HfSn₃Se₈ (space group I-42m), -0.75% biaxial strain in the (001) plane
functional: PBEsol
lattice constant a: 6.346 Å
lattice constant c: 14.76 Å
density: 6.516 g/cm³
mean distance to the nearest neighbour: 2.629 Å
shortest distance from Se to its first shell of neighbours: 2.577 Å
longest distance from Se to its first shell of neighbours: 3.093 Å

C40 TaSi2 (space group P6422), -2.25% biaxial strain in the (11-20) plane
functional: PBEsol
lattice constant a: 4.698 Å
lattice constant c: 6.407 Å
density: 9.491 g/cm³
mean distance to the nearest neighbour: 2.518 Å
shortest distance from Si to its first shell of neighbours: 2.500 Å
longest distance from Si to its first shell of neighbours: 3.318 Å
experimental value: unstrained TaSi2 (CrSi2 type, P6222): a = 4.773, c = 6.552 Å; unstrained TaSi2 (hexagonal, P6222): density = 9.14 g/cm³ (theoretical density)

BN (space group P-6m2), +3% biaxial strain in the (0001) plane
functional: r2SCAN+rVV10
lattice constant a: 2.577 Å
lattice constant c: 6.457 Å
density: 2.219 g/cm³
mean distance to the nearest neighbour: 1.488 Å
shortest distance from N to its first shell of neighbours: 1.488 Å
longest distance from N to its first shell of neighbours: 1.488 Å
experimental value: unstrained BN (c-BN, F-43m): density = 3.487 g/cm³ (298 K); unstrained BN (α-BN, graphite type, P-6m2): a = 2.504, c = 6.674 Å

CsRb₃Co₂O₄ (space group P-1)
functional: PBE+U
lattice constant a: 6.877 Å
lattice constant b: 7.152 Å
lattice constant c: 11.21 Å